formula; symmetry; case; functional; remark; result
ordered KHg0.5Zn0.5H2(213) surface; #121; -; r2SCAN; perhaps lowered by a distortion; surface energy 0.2 J/m²
Zr2Nb6Fe11; P-6m2; -; r2SCAN; -; net moment 1.2 μB per atom
titanium tungsten platinum carbide (Ti2W2PtC3); #194; -; PBEsol; -; calculated band gap 0.0 eV
cubic perovskite SrCoO3; Pm-3m; j: 1.05, double counting: following, bands: r2scan, kelvin: 600; r2SCAN+DMFT at 600 K with J = 1.05 eV, paramagnetic; -; "paramagnet's gap by DMFT 0.0 eV; paramagnet's largest lasting local moment along one axis by DMFT 1.03 μB; largest instantaneous local moment along one axis by DMFT 1.65 μB"
niobium iron nickel arsenide (NbFeNiAs); #160; -; r2SCAN+rVV10; -; energy of formation 0.0 eV per atom
Co6RhPt; Fm-3m; -; r2SCAN; -; "shear modulus 103 GPa; Young's modulus 266 GPa"
InVO4; P21; -; a fit to the RPA's screening (on r2SCAN's bands); -; inverse range of the screening 1.45 Å⁻¹
ThMgFe8B2; P6/mmm; -; r2SCAN; -; bulk modulus 139 GPa